* Ca2Bi2Se5 (P-3m1): Boltzmann equation in r2SCAN+rVV10 share of the lattice thermal conductivity that is tunnelling between modes at 300 K by the Boltzmann equation in r2SCAN 6.55 %, ratio of the best direction's lattice thermal conductivity to the worst's at 300 K by the Boltzmann equation in r2SCAN 4.05, lattice thermal conductivity in its worst direction at 300 K by the Boltzmann equation in r2SCAN 0.79 W/(m K), mean width of the phonons, as a share of their frequency, at 300 K by the Boltzmann equation in r2SCAN 1.94 %, mean lattice thermal conductivity at 300 K by the Boltzmann equation in r2SCAN 2.38 W/(m K)
* Ba2InTaO6 (Fm-3m): r2SCAN density 7.73 g/cm³, energy above competing phases -71 meV/atom, cohesive energy 6.13 eV/atom
* La5Hg2 (C2/c): r2SCAN phonon-limited resistivity at 300 K along the best direction 301.76 μΩ cm
* AlAsO4 (P3121): r2SCAN+rVV10 density 3.45 g/cm³, energy above competing phases 35 meV/atom, cohesive energy 5.24 eV/atom [measured: density 3.25 g/cm³ (trigonal, 298 K)]
* half-Heusler LiAlSi: HSE06 calculated band gap 0.95 eV
* TlCaPO4·6H2O (Pmn21): r2SCAN, static, by perturbation theory largest static d for like polarisations 1.74 pm/V, powder-averaged static d 1.04 pm/V
* Ti2GaN (P63/mmc): r2SCAN+rVV10 density 5.82 g/cm³, energy above competing phases -39 meV/atom, cohesive energy 5.79 eV/atom, states at Fermi level 0.40 per eV per atom [measured: density 5.75 g/cm³ (hexagonal, from lattice parameters)]
* inverse spinel FeGa2O4 (Imma), start: HSE06: spin-polarised G0W0@HSE06 margin from the conduction edge up to the lowest empty d level by G0W0 from HSE06 2.95 eV
* MgIn2N2 (R-3m), temperature: 300, mass of: Mg, mass: 6.0: Boltzmann equation in r2SCAN, with Mg's mass set to 6 share of the lattice thermal conductivity that is tunnelling between modes at 300 K by the Boltzmann equation in r2SCAN, with one element's mass changed 1.42 %, share of the heat-carrying phonons' scattering that is by four-phonon collisions at 300 K by the Boltzmann equation in r2SCAN, with one element's mass changed 8.0 %, free path beyond which half of the heat is carried at 300 K by the Boltzmann equation in r2SCAN, with one element's mass changed 36.5 nm, lattice thermal conductivity along a at 300 K by the Boltzmann equation in r2SCAN, with one element's mass changed 15.24 W/(m K), lattice thermal conductivity along b at 300 K by the Boltzmann equation in r2SCAN, with one element's mass changed 15.24 W/(m K), lattice thermal conductivity along c at 300 K by the Boltzmann equation in r2SCAN, with one element's mass changed 10.93 W/(m K)
* SrPd6Sn4 (P-6m2): Meep, on r2SCAN+rVV10 wire-grid extinction ratio at 365 nm 20.3 dB, wire-grid transmittance at 365 nm 64 %
* SrIn2O4 (Pnma), gap: G0W0, wavelength: 589, thickness: 500: r2SCAN with independent particles and G0W0's gap, at long wavelengths long-wave refractive index by independent particles 1.942, long-wave birefringence by independent particles 0.031
* MnP-type NiSi: r2SCAN, for the best-conducting or the mean polarisation (remark: above a zero of ε1 at 1.29 eV that is too damped to count) energy of the lowest plasmon for the best-conducting or the mean polarisation 20.93 eV
* YHf4N4 (I4/m): r2SCAN root-mean-square Fermi velocity 5.84 10⁵ m/s, plasma frequency along a 3.99 eV, plasma frequency along b 3.99 eV, plasma frequency along c 4.70 eV
* Ca2GaIrO6 (P2_1/c): HSE06 calculated least direct gap 1.48 eV
* (101)-oriented CsNa2P surface (Pmmn): r2SCAN surface energy 0.28 J/m2
* HfSnO4 (Cmmm): an optimally tuned hybrid with spin-orbit coupling calculated band gap 4.87 eV